* trigonal Nb4Pb2Sr2BaO15 in P3m1: AM05 (remark: doubtful: it includes the strain energy of another functional's geometry) energy of mixing from Ba3Pb2Nb4O15 and Sr3Pb2Nb4O15 in the P3m1 structure -2.267 meV/atom